monoclinic ZrO₂ in P2₁/c, Sc–Mg complex (Sc(Zr)–Mg(Zr)), q = -1; r2SCAN meta-GGA (remark: such values missed their lab check, which had only other elements); initial-state shift in Zr 3d core-electron binding energy (ΔCEBE) from its perfect-crystal value, for a single atom 4.4 Å from the defect center: -0.26 eV; initial-state shift in Zr 3d core-electron binding energy (ΔCEBE) from its perfect-crystal value, for a single atom 4.6 Å from the defect center: -0.18 eV